Computed values

Experiment gives B2La3N3Ni2 (I4/mmm) a density of 6.942 g/cm³ (tetragonal, calculated from X-ray cell). r2SCAN meta-GGA predicts that tetragonal B₂La₃N₃Ni₂ (I4/mmm, #139) has a density of 7.06 g/cm³, an energy above competing phases of 14 meV/atom, a cohesive energy of 5.93 eV/atom and a states at Fermi level of 0.35 per eV per atom.
r2SCAN meta-GGA predicts that KBi2F7 (R-3m) has a density of 5.79 g/cm³, an energy above competing phases of 49 meV/atom and a cohesive energy of 3.81 eV/atom.